Simulation summary

| Compound | Symmetry | System | Method | Remark | Result |
|---|---|---|---|---|---|
| Sn:Hf₀.₅Zr₀.₅O₂ in the non-polar Pbcn phase, 6.25% Sn on cation sites | - | no applied stress, one SQS realization with cell contents Hf₁₅Zr₁₅Sn₂O₆₄ | r2SCAN+rVV10 | not checked against measurements | calculated band gap (counting any defect levels) 4.81 eV |
| wurtzite gallium nitride | - | N on the Ga site (N_Ga), charge +1, spin 1/2, about C3v symmetry, nucleus: Ga with 4 N at 1.91 to 2.04 Å, 2.91 Å from the atom with the most spin, mean of 3 alike | DFT-HSE06 | - | quadrupole coupling eQVzz/h of ⁶⁹Ga 28.1 MHz; field-gradient asymmetry η 0.20; net spin on the atom (in its Voronoi cell) 0.016 electrons; net s spin on the atom (in its PAW sphere) 0.004 electrons; net p spin on the atom (in its PAW sphere) 0.012 electrons; net d spin on the atom (in its PAW sphere) 0.003 electrons |
| Cu | Fm-3m | adsorbed atomic F on the (100) surface, unreconstructed, with the step along [011], on the vicinal (9 -1 1) surface with terraces 11.4 Å wide, one F per 7.6 Å of step, with F in the terrace's middle, bonded to 2 Cu of the terrace | DFT-PBEsol | not checked against measurements | energy relative to its best terrace site 0.00 eV |
| In-Ga-Zn oxide (amorphous, 10:1:1 metal atomic ratio) | - | O atom (bonded to 4 In; to 3 In without the defect; 3.98 Å from the defect) at an O vacancy holding one H (charge -1; as H on metal; the missing O was bonded to 3 In and 1 Zn; nearest metals In at 1.7 Å, In at 2.0 Å, In at 2.3 Å, In at 3.5 Å and In at 3.9 Å) | LAK on r2SCAN geometries | such values missed their lab check; a learned potential made the glass; it may ionize in a larger cell; metals trap two of the electrons, and in HSE06 such forms are almost never as stable as charge +1 | quadrupole coupling C_Q of ¹⁷O 2.15 MHz |
| amorphous In-Ga-Zn oxide (In:Ga:Zn = 2:1:1) | - | In atom (with a share of the trapped electrons; neighbours O at 2.04, 2.08, 2.20 and 2.22 Å; nearest metal Zn at 2.64 Å; 2.11 Å from the defect) at an O vacancy (charge 0; the missing O was bonded to 3 In and 1 Zn; nearest metals Zn at 1.7 Å, In at 2.1 Å, In at 2.1 Å, In at 2.6 Å and In at 3.5 Å) | DFT-r2SCAN | a learned potential made the glass | gain of s electrons in the atom's sphere (relative to the same atom without the defect) 0.06 |
| (100) surface of β-ZrF₄ | - | reaction Zr* + 4 F* + 4 Al(CH3)3(g) → Zr vacancy + Zr(CH3)4(g) + 4 AlF(CH3)2(g) at a top Zr atom (originally bonded to 6 F), 1.54 nm² surface cell | ωB97M-V//r2SCAN+rVV10 | r2SCAN+rVV10 missed its lab check on which materials etch | overall reaction energy per atom removed 4.86 eV |
| sphalerite zinc selenide | - | Ga on the Zn site (Ga_Zn), under the most favourable growth conditions for the dopant, Δμ_Ga = 0 eV and Δμ_Zn = -0.32 eV relative to the elemental phases | r2SCAN with HSE06 band edges | not checked against measurements | formation energy with Fermi level at valence band top (charge +1) -1.15 eV; formation energy with Fermi level at valence band top (charge -1) 3.81 eV; formation energy with Fermi level in mid gap 0.06 eV |
| amorphous oxide of Ga and Zn in the atomic ratio 2:1 | - | O atom (bonded to 2 Ga and 1 Zn; 2.76 Å from the defect) at an O vacancy (charge +2; the missing O was bonded to 2 Ga and 1 Zn; nearest metals Zn at 2.6 Å, Ga at 2.9 Å, Ga at 3.0 Å, Ga at 3.1 Å and Ga at 3.2 Å) | HSE06 on r2SCAN geometries | such values missed their lab check; a learned potential made the glass | quadrupole coupling C_Q of ¹⁷O -6.64 MHz |
| YRh₂Ge₂ | I4/mmm, tetragonal | relaxed using the r2SCAN functional | r2SCAN+SOC | - | ballistic conductance per area (across the (001) plane) 0.558 ×10¹⁵ S/m²; ballistic conductance per area (across the (100) plane) 0.401 ×10¹⁵ S/m²; ballistic conductance per area (across the (110) plane) 0.388 ×10¹⁵ S/m²; ballistic conductance per area (across the (101) plane) 0.427 ×10¹⁵ S/m²; ballistic conductance per area (across the (111) plane) 0.412 ×10¹⁵ S/m² |
| diamond cubic silicon | - | Zn on a lattice site (Zn_Si), charge q = 0, 2S = 2, n_def = 1×10²⁰ cm⁻³, T = 300 K, BTE-RTA | PBEsol (partly with r2SCAN force constants) + T-matrix and Boltzmann transport | the same calculation in r2SCAN missed its lab check; leaves out scattering by the defect's spin or reorientation; rough, as its electronic state depends on the k-points | phonon frequency (below which 50% of the heat is carried) 1.4 THz; phonon mean free path (below which 50% of the heat is carried) 1600 nm |
| Cu2O(100) with 5.6 bridging OH per nm² (a model of copper's native oxide) | - | reaction O-H* + Ru(tmm)(CO)3 → O-Ru(CO)3(tmm·H)* (Ru(tmm)(CO)3 = tricarbonyl(trimethylenemethane)ruthenium) at a full inhibitor layer of butylphosphonic acid (bound by BuPO3H2 + OH* → PC4H10O3* + H2O; 5.6 per nm²), less one molecule per cell,, 1.43 nm² cell | rev-vdW-DF2//r2SCAN+rVV10 | not checked against measurements; from a constrained structure, not a true saddle; the reference layer relaxed to a lower form | transition-state energy (relative to the separated reactants) 4.93 eV; activation barrier (from the adsorbed state) 5.47 eV; shift of the transition-state energy by the inhibitor (inhibited less uninhibited surface, each at its best site) 4.54 eV |
| rutile GeO2 | P42/mnm | vacancy of Ge next to a vacancy of O, charge -1, spin 1/2, about Cs symmetry, nucleus: Ge with 6 O at 1.74 to 1.96 Å, 1.91 Å from the atom with the most spin | PBEsol on HSE06 geometries | - | quadrupole coupling eQVzz/h of ⁷³Ge 29.0 MHz; net spin on the atom (in its Voronoi cell) -0.007 electrons |
| amorphous oxide of In and Ga in the atomic ratio 1:1 | - | O atom (of those within 4 Å) whose 1s level changes most at an O vacancy (charge +2) | LAK with a full core hole on r2SCAN geometries | such values missed their lab check; a learned potential made the glass; some sites include a lasting rearrangement of the glass | shift of the onset of the O K-edge absorption (relative to the same atom without the defect, mean over 16 sites) -0.19 eV; shift of the onset of the O K-edge absorption (relative to the same atom without the defect, lowest of 16 sites) -1.14 eV; shift of the onset of the O K-edge absorption (relative to the same atom without the defect, highest of 16 sites) 0.38 eV; scatter (1σ) of the shift of the onset of the O K-edge absorption (over 16 sites) 0.39 eV; shift of the onset of the O K-edge absorption (relative to the same atom without the defect, mean over the 4 sites where it's bonded to 2 In and 1 Ga) -0.45 eV; shift of the onset of the O K-edge absorption (relative to the same atom without the defect, mean over the 6 sites where it's bonded to 1 In and 2 Ga) -0.19 eV |
| oxygen vacancy (V_O) in amorphous indium zinc oxide with In:Zn = 1:1 | - | simulation cell of 162 atoms, sample ID 2, Fermi level at the conduction band bottom, energies vs. ½O₂ | DFT-HSE06 | a learned potential made the glass; not checked against measurements | lowest formation energy plus long-range migration barrier (charge +2) 2.85 eV |
| Ga₂O₃ with an amorphous structure | - | O atom (bonded to 3 Ga at 1.81 to 1.99 Å), non-defective cell, melt-quench realization 3 | HSE06 on r2SCAN geometries | such values missed their lab check; a learned potential made the glass | quadrupole coupling C_Q of ¹⁷O 6.80 MHz |
| gaseous Cu(acac)2 | - | 10 Pa in 100 Pa of N2, acac: acetylacetonate | unimolecular rate theory on r2SCAN-D4//PBE0-D3(BJ) | the same calculation in ωB97M-V missed its lab check on main-group rates | log10 of an upper bound on the total one-step unimolecular decomposition rate in s⁻¹ (100 °C) -14.8; log10 of an upper bound on the total one-step unimolecular decomposition rate in s⁻¹ (200 °C) -8.2; log10 of an upper bound on the total one-step unimolecular decomposition rate in s⁻¹ (300 °C) -4.2; log10 of an upper bound on the total one-step unimolecular decomposition rate in s⁻¹ (400 °C) -1.4; temperature at which an upper bound on the total one-step unimolecular decomposition rate reaches 0.01 s⁻¹ 375 °C |
| the aqueous cleavage of the In-O bond of In(OH)2(H2O)-OIn(OH)2(H2O) (a cluster model of In2O3) by H2PO4⁻ | - | 3 further explicit waters, etchant at 1 mol/L, a path on which the metal first binds the new group | PBE0-D3(BJ)/SMD//B3LYP-D4 | this method missed its lab check; the change with temperature is unreliable; the metal has fewer neighbors than in many solids, so may react far more easily than its film; the metal may hold too few waters; ωB97M-V's barriers on metals are below measured ones; forms with a further bridge, which can be much lower, were left out | log10 of the Eyring rate per bond in s⁻¹ (80 °C, 1 mol/L of etchant) 6.3; log10 of the Eyring rate per bond in s⁻¹ (160 °C, 1 mol/L of etchant) 7.4 |
| F impurity at the coincidence interface of (111)-oriented Ir and (0001)-oriented Ti | - | one impurity atom per 1.02 nm² at the lowest-energy interstitial site, commensurate at 16:13 surface unit cells, relative rotation 13.9°, Ti slab under 2.7% and 2.7% strain | DFT-r2SCAN | not checked against measurements; an idealized interface, with no sites tried inside the Ti; the interface's composition is only metastable; a lower structure may exist; a lower, rearranged form isn't counted | segregation energy from a substitutional site in bulk Ir (negative if bound) -5.63 eV |
| non-crystalline SiO₂ with 4.1 surface OH groups per square nanometer | - | bis(ethylcyclopentadienyl)ruthenium adsorbed on a full inhibitor layer of CF3COOH (bound by CF3COOH + OH* → C2O2F3* + H2O; 3.4 per nm²), less one molecule per cell,, 1.45 nm² supercell | r2SCAN+rVV10 | not checked against measurements; one patch of a glass that a learned potential made; the slab has a lower form | molecular adsorption energy (negative if bound) -0.85 eV |
| gas-phase dissociation triaz → CH3CHNNNCH(CH3)2 + CH3 | - | parent molecule: the neutral radical of the 1,3-diisopropyltriazenido ligand | r2SCAN-D4//ωB97X-D3(BJ) | not checked against measurements | bond dissociation energy at 0 K 1.34 eV |
| zinc-blende SiGe | F-43m | vacancy of Ge, an ordered alloy, charge -3, spin 1/2, about C2v symmetry, nucleus: Ge with 4 Si at 2.41 to 2.46 Å, 4.35 Å from the atom with the most spin, mean of 4 alike | PBEsol on HSE06 geometries | a lower, rearranged state exists; the state is in doubt; the isotropic part lacks core polarization | isotropic ⁷³Ge hyperfine coupling a -4.77 MHz; axial ⁷³Ge hyperfine coupling b (A∥ = a + 2b) -0.81 MHz |
| reaction Cu(CH3N(CH3)CH2C(CH3)O)(dmap)* → Cu(dmap)* + CH3N(CH3)CH2C(CH3)O* on Al-terminated θ-CuAl2(001) | - | dmap: 1-dimethylamino-2-propoxide | harmonic transition-state theory on RPBE//rev-vdW-DF2 | an earlier saddle may be higher | log10 of the backward rate constant in s⁻¹ (300 °C, per site at unit coverages) -1.6 |
| reaction CH3C(CH3)CHC(CH3)CH3* → Hdmpd* + H* on Ru(10-11) | - | Hdmpd: 2,4-dimethyl-1,3-pentadiene | harmonic transition-state theory on rev-vdW-DF2 | this method missed its lab check on barriers | log10 of the forward rate constant in s⁻¹ (200 °C) 12.2; log10 of the forward rate constant in s⁻¹ (300 °C) 12.5; log10 of the forward rate constant in s⁻¹ (400 °C) 12.7; log10 of the backward rate constant in s⁻¹ (300 °C, per site at unit coverages) 5.0 |
| F-43m phase of GaAs with Sn-for-Ga substitution at 6.25% of the Ga positions (doping level 1.4×10²¹ cm⁻³) | - | regularly spaced neutral dopants, constrained to the pristine r2SCAN cell, no SO coupling | DFT-r2SCAN | not checked against measurements | dopant scattering potential for electrons (rms matrix element times cell volume, between states 1.11 Å⁻¹ apart and 0.41 eV from the band edge) 46 eV Å³ |